Computed values

| formula | space group | theory | volume [Å³ per atom] |
|---|---|---|---|
| K4(PO4)(OH) | P213 | DFT (r2SCAN) | 17 |
| pyrochlore Sm2Zr2O7 | - | DFT (r2SCAN) | 14 |
| GdBi7MnGe7Te20 | Cm | r2SCAN+rVV10 | 31 |
| BaFe3Si3 | P63/m | DFT (r2SCAN) | 20 |
| SiB3 | Imma | SCAN | 10 |
| GaHfSe3 | P63/mmc | r2SCAN+rVV10 | 25 |
| ordered InTe0.75Se0.25 | P2/c | r2SCAN+rVV10 | 28 |
| K2Nb3O6 | P63/mcm | DFT (r2SCAN) | 14 |
| Rb2PrTe2Br | P-3m1 | r2SCAN+rVV10 | 40 |
| Li5AlF8 | Pmc21 | DFT (r2SCAN) | 10 |
| GaVSi22O48 | C2 | DFT (r2SCAN) | 13 |
| Sr2CoMoO6 | C2/m | r2SCAN+U | 12 |
| V4TcRu | Cmmm | DFT (r2SCAN) | 13 |
| Cu2Ga2Si3P4S4 | P-4 | hybrid DFT (HSE06) | 19 |
| Li5CoN3 | C2221 | DFT (r2SCAN) | 9 |
| KLiCa2Mg2Mn2V2(PO4)6 | P1 | r2SCAN+U | 12 |